Computed values

Compound  System  measured  Method  Calculated E_g (direct) [eV]
rutile HfO₂  (001)-oriented surface, t_film = 8.1 Å  bulk HfO2 (phase not stated): smallest direct gap = 5.9 eV  HSEsol  4.680